Calculated properties

Mg1 Zn1 Zr1 in P4/nmm, under biaxial strain of +3.6% in the (001) plane by DFT-LDA -> N(E) within ~0.2 eV of E$_F$ 0.697 states/eV per atom, half-trace of the in-plane stress tensor (compression negative) 0.820 GPa
Ta3 V2 in R-3m by GAM -> N(E) within ~0.2 eV of E$_F$ 1.568 states/eV per atom
cobalt digermanide (CoGe$_2$) in Fm-3m, at the lattice parameters of CoSi$_2$ by SCAN -> N(E) within ~0.2 eV of E$_F$ 0.361 states/eV per atom, mean Fermi velocity ⟨v$_F$⟩ 7.648 10⁵ m/s, max. atomic spin moment m$_s$ 0.000 μ_B
P1 Pt1 Sc1 in P-6m2 by r2SCAN+SOC -> N(E) within ~0.2 eV of E$_F$ 0.378 states/eV per atom, mean Fermi velocity ⟨v$_F$⟩ 5.385 10⁵ m/s
As1 P2 Te1 Y4 in Cmmm, at the lattice parameters of Sc$_4$AsP$_2$Te by MS0 -> N(E) within ~0.2 eV of E$_F$ 0.173 states/eV per atom
Au1 B1 Ca1 in P-6m2, at the lattice parameters of CaIrB by rVV10 -> N(E) within ~0.2 eV of E$_F$ 0.604 states/eV per atom
B2 Hf1 Ru2 in I4/mmm, under 12 GPa by r2SCAN+SOC -> N(E) within ~0.2 eV of E$_F$ 0.555 states/eV per atom
lanthanum dibromide (LaBr$_2$) in R3m, under biaxial strain of +1.2% in the (0001) plane by r2SCAN+D4 (remark: doubtful: the average over energy may be far from the value at the Fermi level itself, and can even change the other way) -> N(E) within ~0.2 eV of E$_F$ 1.504 states/eV per atom
AlB2-type HfB2 in P6/mmm, -1.5% uniaxial strain along [11-20] by r2SCAN meta-GGA -> N(E) within ~0.2 eV of E$_F$ 0.089 states/eV per atom, energy difference ΔE with respect to the unstrained lattice 4.180 meV/atom, uniaxial stress (+ tensile, − compressive) -9.194 GPa
CaIr2SiGe in I4mm by optPBE-vdW -> N(E) within ~0.2 eV of E$_F$ 0.279 states/eV per atom
Ag1 Al4 La1 Mg1 in P4/mmm by SOGGA -> N(E) within ~0.2 eV of E$_F$ 0.380 states/eV per atom
Cu1 Ni1 Ru1 Ta1 in Pmmm, under biaxial strain of -1.6% in the (001) plane by DFT-LDA -> N(E) within ~0.2 eV of E$_F$ 0.180 states/eV per atom, mean Fermi velocity ⟨v$_F$⟩ 4.317 10⁵ m/s, energy difference ΔE with respect to the unstrained lattice 9.897 meV/atom, half-trace of the in-plane stress tensor (compression negative) -7.927 GPa
Au1 Ti1 Zn2 in Fm-3m by SCAN+rVV10 -> N(E) within ~0.2 eV of E$_F$ 0.721 states/eV per atom, mean Fermi velocity ⟨v$_F$⟩ 2.807 10⁵ m/s
O2 Sb1 Sc6 Ta1 in Fm-3m, at the lattice parameters of Sc$_6$TaNbO$_2$ by r2SCAN meta-GGA -> N(E) within ~0.2 eV of E$_F$ 1.177 states/eV per atom
cubic niobium monocarbide, under biaxial strain of +1% in the (110) plane by DFT (PBEsol) -> N(E) within ~0.2 eV of E$_F$ 0.365 states/eV per atom, mean Fermi velocity ⟨v$_F$⟩ 8.043 10⁵ m/s, Drude ħω_p (rms average over x, y and z) 7.467 eV, ρ$_{0λ}$ averaged over transport directions 7.210 10⁻¹⁶ Ω m², energy difference ΔE with respect to the unstrained lattice 4.354 meV/atom, half-trace of the in-plane stress tensor (compression negative) 6.193 GPa
La2 Mg1 N1 Zn1 in P4/mmm, under 4.5 GPa by r2SCAN meta-GGA -> N(E) within ~0.2 eV of E$_F$ 0.647 states/eV per atom
Dy2 In1 O1 Sc1 in P4/mmm by HSE06 hybrid DFT (remark: doubtful) -> N(E) within ~0.2 eV of E$_F$ 0.468 states/eV per atom
Ba1 Ga2 Mg1 Zn1 in I-4m2, uniaxial strain ∥ [110]: +2% by DFT (PBEsol) -> N(E) within ~0.2 eV of E$_F$ 0.457 states/eV per atom, energy difference ΔE with respect to the unstrained lattice 1.889 meV/atom, uniaxial stress (+ tensile, − compressive) 1.252 GPa
In2 Rh1 Y1 in Cmcm, under biaxial strain of +1.6% in the (100) plane, other dimensions fixed by r2SCAN+SOC -> N(E) within ~0.2 eV of E$_F$ 0.538 states/eV per atom, energy difference ΔE with respect to the unstrained lattice 6.591 meV/atom, half-trace of the in-plane stress tensor (compression negative) 2.913 GPa
B19 WIr in Pmma by DFT (PBEsol) -> N(E) within ~0.2 eV of E$_F$ 0.607 states/eV per atom, mean Fermi velocity ⟨v$_F$⟩ 5.903 10⁵ m/s
LaYRu2Co2B4 in C222, +0.75% uniaxial strain along [100] by DFT (PBEsol) -> N(E) within ~0.2 eV of E$_F$ 0.287 states/eV per atom, energy difference ΔE with respect to the unstrained lattice 0.661 meV/atom, uniaxial stress (+ tensile, − compressive) 2.284 GPa
VWSe2Te2 in P3m1 by rVV10 -> N(E) within ~0.2 eV of E$_F$ 0.212 states/eV per atom, DOS spin polarization near E$_F$ -63.99 %, polycrystalline shear modulus in the Voigt-Reuss-Hill approximation 24.20 GPa, Hill-averaged Young's modulus 60.98 GPa, elastic stiffness c11 126.7 GPa, elastic stiffness c12 33.56 GPa
Be2Cu in Fd-3m by DFT (PBEsol) -> N(E) within ~0.2 eV of E$_F$ 0.151 states/eV per atom, Drude ħω_p (rms average over x, y and z) 5.728 eV, ρ$_{0λ}$ averaged over transport directions 13.39 10⁻¹⁶ Ω m²
ordered PtGe$_{0.5}$Si$_{0.5}$ in Cm, at the lattice parameters of Sn$_2$GeSi by mBEEF (remark: doubtful: the cell isn't fully relaxed) -> N(E) within ~0.2 eV of E$_F$ 0.388 states/eV per atom, mean Fermi velocity ⟨v$_F$⟩ 7.095 10⁵ m/s
In1 Ru1 Zr2 in P4/mmm, at the lattice parameters of Zr$_2$FeIn by HISS (remark: doubtful: it relaxed to a cell whose proportions differ from the given one's by over 8%) -> N(E) within ~0.2 eV of E$_F$ 0.741 states/eV per atom, mean Fermi velocity ⟨v$_F$⟩ 3.413 10⁵ m/s
Pd3AuZn4 in P4/mmm by LDA+SOC -> N(E) within ~0.2 eV of E$_F$ 0.259 states/eV per atom
Ag1 Au1 Sn1 in F-43m by DFT-LDA -> N(E) within ~0.2 eV of E$_F$ 0.379 states/eV per atom, mean Fermi velocity ⟨v$_F$⟩ 10.72 10⁵ m/s
In4N3P in P3m1 by r2SCAN meta-GGA -> N(E) within ~0.2 eV of E$_F$ 0.077 states/eV per atom
In3 Mo2 Sb1 in Fmm2 by DFT (PBEsol) -> N(E) within ~0.2 eV of E$_F$ 0.460 states/eV per atom, polycrystalline shear modulus in the Voigt-Reuss-Hill approximation 54.21 GPa, Hill-averaged Young's modulus 138.7 GPa, ν (Hill average) 0.279, longitudinal acoustic velocity (polycrystalline average) 4.485 km/s, transverse sound velocity v$_t$ of the polycrystalline aggregate 2.483 km/s
B2 Mo1 Sc1 in Amm2 by DFT (PBEsol) -> N(E) within ~0.2 eV of E$_F$ 0.376 states/eV per atom, mean Fermi velocity ⟨v$_F$⟩ 4.307 10⁵ m/s, polycrystalline shear modulus in the Voigt-Reuss-Hill approximation 171.3 GPa, Hill-averaged Young's modulus 404.8 GPa, Drude ħω_p (rms average over x, y and z) 4.400 eV, ρ$_{0λ}$ averaged over transport directions 12.51 10⁻¹⁶ Ω m²
As1 In4 N2 P1 in P3m1 by rev-vdW-DF2 -> N(E) within ~0.2 eV of E$_F$ 0.110 states/eV per atom
Cu1 V1 in P4/mmm by r2SCAN meta-GGA (remark: doubtful) -> N(E) within ~0.2 eV of E$_F$ 1.003 states/eV per atom, mean Fermi velocity ⟨v$_F$⟩ 4.228 10⁵ m/s